Crystal, Space group, Method, Remark, ω_max(Γ) [cm-1]
strontium orthogermanate (Sr2GeO4), #70, r2SCAN, without LO-TO splitting, 746
CdCl2-type cobalt chloride, #166, r2SCAN+U+rVV10, without LO-TO splitting, 256